Simulation summary

Crystal	Space group	System	Method	Result
RuNiSi$_{4}$	P4/nmm	superlattice, 2/2 stacking	DFT-LDA	theoretical band gap 0.00 eV
NiPtSe$_{2}$	-	two-dimensional (2D) nanosheet, bilayer, 180° twist, Se on top of Pt	PBE+D3(BJ)	lattice constant a 3.636 Å; mean distance to the nearest neighbour 2.372 Å; height between the outermost atoms 10.06 Å; spacing of the two layers' centres 6.381 Å